Calculated properties

## Au4Zr3Ge2 [P-62m, No. 189]
DFT (r2SCAN) results
Au–Ge nearest-neighbor distance: 2.55 Å
shortest Au–Au bond length: 2.76 Å
Zr–Au nearest-neighbor distance: 2.83 Å

## Bi2Se2S [R-3m, No. 166]
r2SCAN+rVV10 shifted to the HSE06 gap results
no(589 nm): 5.38
index of refraction along c at a wavelength of 589 nm: 4.62

## Au4CaAs [F-43m, No. 216]
DFT (r2SCAN) results
shortest Au–Au bond length: 2.77 Å
Au–As nearest-neighbor distance: 3.25 Å
Ca–Au nearest-neighbor distance: 3.25 Å

## Na2CaHgF6 [R3]
DFT (r2SCAN) results
average QTAIM atomic volume of Na: 8.1 Å^3
average QTAIM atomic volume of Ca: 12.0 Å^3
average QTAIM atomic volume of Hg: 19.1 Å^3
average QTAIM atomic volume of F: 16.4 Å^3

## TlAgS2O8 [C2/m, No. 12]
DFT (r2SCAN) results
hole effective mass along a direction 12° from [10−1]: 3.9 m_0
hole effective mass along b: 4.0 m_0
hole effective mass along a direction 18° from [101]: 22 m_0

## EuSi [Cmcm]
DFT (r2SCAN) results
shortest Si–Si bond length: 2.45 Å
Eu–Si nearest-neighbor distance: 3.14 Å

## Al4RhMg [Pmma, No. 51]
DFT (r2SCAN) results
K0: 94 GPa

## ZnMg2Ba5 [Pbam, No. 55]
DFT (r2SCAN) results
K0: 14 GPa

## Pt2YLa [Amm2, No. 38]
DFT (r2SCAN) results
K0: 99 GPa

## RhIr2Pt2 [C2/m]
DFT (r2SCAN) results
average QTAIM atomic volume of Rh: 13.0 Å^3
average QTAIM atomic volume of Ir: 14.8 Å^3
average QTAIM atomic volume of Pt: 15.0 Å^3

## W6Ta5Ti [Immm, No. 71]
DFT (r2SCAN) results
partial DOS of Ti 3d states at EF per eV and Ti atom: 1.17
partial DOS of Ta 5d states at EF per eV and Ta atom: 0.51
partial DOS of W 5d states at EF per eV and W atom: 0.90

## 4H-Ge
r2SCAN + SOC results
valence-band ΔSO: 0.29 eV
energy separation of the spin-split valence bands: 0.00 meV
coefficient α of the SOC-induced valence-band spin splitting: 0.00 eV Å
energy separation of the spin-split conduction bands: 0.00 meV
CB spin-splitting coefficient α: 0.00 eV Å

## SnIr2Zr2Li2Ge [P-4m2, No. 115]
r2SCAN + SOC results
energy separation of the spin-split valence bands: 30 meV
coefficient α of the SOC-induced valence-band spin splitting: 0.34 eV Å
energy separation of the spin-split conduction bands: 140 meV

## Hf3Cu2Tl2Se8 [C2/m, No. 12]
r2SCAN+rVV10 results
hole effective mass along b: 0.23 m_0
hole effective mass at 6° from the normal to the ab plane: 0.70 m_0

## Na3CoCO7P [P21, No. 4]
r2SCAN+U results
average partial charge on sodium by Bader partitioning: 0.89 e
average partial charge on cobalt by Bader partitioning: 1.45 e
average partial charge on carbon by Bader partitioning: 2.34 e
average partial charge on phosphorus by Bader partitioning: 3.87 e
average partial charge on oxygen by Bader partitioning: -1.48 e

## Hg2K3 [Immm, No. 71]
DFT (r2SCAN) results
total DOS at the Fermi energy calculated with SOC: 0.72 per eV per atom